{"compound": "Sc₅IrNi₄", "space_group": "#123", "method": "PET-OMat-S (machine-learned potential)", "E_f [eV per atom]": -0.61}
{"compound": "MgAs₄", "space_group": "#14", "method": "WC", "E_f [eV per atom]": -0.20, "experimental value": "MgAs4 (P41212): formation enthalpy = -126 kJ/mol (298 K)"}
{"compound": "Ti₃ZnAl", "space_group": "#63", "method": "DFT-PBEsol", "E_f [eV per atom]": -0.26}
{"compound": "SrAg₂Zn", "space_group": "#160", "method": "DFT-HSE06", "remark": "doubtful: it includes the strain energy of another functional's geometry", "E_f [eV per atom]": -0.17}
{"compound": "Sc₄SeS₃Te₂", "space_group": "#8", "method": "DFT (LDA)", "remark": "doubtful: it includes the strain energy of another functional's geometry", "E_f [eV per atom]": -1.77}
{"compound": "Sc₅AuAl₄", "space_group": "#123", "method": "DFT-PBEsol", "E_f [eV per atom]": -0.53}
{"compound": "NbVW₂Si₂C₆", "space_group": "#8", "method": "PET-OMAD-S (machine-learned potential)", "E_f [eV per atom]": 0.24}
{"compound": "Y₃LuSi₄", "space_group": "#8", "method": "BLYP", "remark": "doubtful: it includes the strain energy of another functional's geometry", "E_f [eV per atom]": -0.70}
{"compound": "Ag₄In", "space_group": "#166", "method": "DFT-HSE06", "remark": "doubtful: it includes the strain energy of another functional's geometry", "E_f [eV per atom]": 0.02}
{"compound": "V5MoFe2", "space_group": "I4/mmm", "method": "DFT-HSE06", "E_f [eV per atom]": 0.10}
{"compound": "Y₆AsN₂S₂", "space_group": "#12", "method": "r2SCAN+D3(BJ)", "E_f [eV per atom]": -1.89}
{"compound": "SrNi₂In₂", "space_group": "#12", "method": "DFT-HSE06", "remark": "doubtful: it includes the strain energy of another functional's geometry", "E_f [eV per atom]": -0.27}
{"compound": "Sr₂Ir₃CuGa₄", "space_group": "#115", "method": "DFT-r2SCAN", "E_f [eV per atom]": -0.55}
{"compound": "Pt₃Se₄Te₂", "space_group": "#8", "method": "MACE-MPA-0 (machine-learned potential)", "remark": "doubtful: it includes the strain energy of another functional's geometry", "E_f [eV per atom]": -0.37}
{"compound": "BaCaCdPAs", "space_group": "#36", "method": "DFT-PBEsol", "E_f [eV per atom]": -0.99}
{"compound": "Hf₂Ti₄PdSb", "space_group": "#6", "method": "RPA@r2SCAN", "E_f [eV per atom]": -0.32}